Compound & Symmetry & Case & Method & Density of electronic states g(E) within roughly 0.4 eV on either side of the Fermi level [states/eV per atom] \\
\hline
intermetallic CaCu2Al2 & I4/mmm, #139 & V_{Cu}^0 defect (4-fold site), 30-atom supercell & r2SCAN & 0.443 \\
Au2Bi3 & P63/mmc & - & r2SCAN & 0.378 \\
intermetallic Ta2Nb5Pd & I4/mmm, #139 & - & PBEsol & 0.972 \\
intermetallic Pt2AuCu5 & I4/mmm, #139 & - & HSE06 & 0.243 \\
intermetallic BaIr2PdGa4 & R-3m, #166 & V_{Ga}^0 defect (13-fold site), 32-atom supercell & r2SCAN & 0.431 \\
intermetallic La2ScZn3Ga4 & C222, #21 & - & LDA & 0.455 \\
intermetallic Au7CuAl2 & I4/mmm, #139 & Cu_{Au}^0 defect (11-fold site), 30-atom supercell & PBEsol & 0.318 \\
NbW7 & P4/mmm & Hf substituting for Nb, 1 in 4 & BLYP & 0.427 \\
intermetallic LaNiBi & P63/mmc, #194 & Sb_{Bi} defect, 1 out of 12 & rVV10 & 0.582 \\
LaPd4Sn2 & P42/mnm & - & r2SCAN & 0.553 \\
intermetallic Ti2Pt2Pd & P4/mbm, #127 & V_{Pd}^0 defect, 30-atom supercell & r2SCAN & 0.671 \\
intermetallic Ni3InSn2 & P6/mmm, #191 & - & HSE06 & 0.284 \\
intermetallic Sr3Ni4Cu4 & I-42m, #121 & Cd_{Cu} defect, 1 out of 12 & PBEsol & 0.495 \\
intermetallic V3Mo2Al & P4/mmm, #123 & - & PBEsol & 0.878 \\
Sc3IrGa3 & C2/m & neutral Ga vacancy (next to 1 Ga, 1 Ir and 7 Sc), 42-atom cell & HSE06 & 0.462 \\
intermetallic Y3Zn4Al7 & P-1, #2 & V_{Zn}^0 defect (9-fold site), 28-atom supercell & HSE06 & 0.326 \\